Q: What does MACE-MPA-0 (machine-learned potential) give for the point defect Vac_{Si}[0] (site 7 of 7) in W3MoGeSi7 (#8) (36-atom simulation cell, with respect to the elemental phases)?
A: The formation energy is 2.03 eV.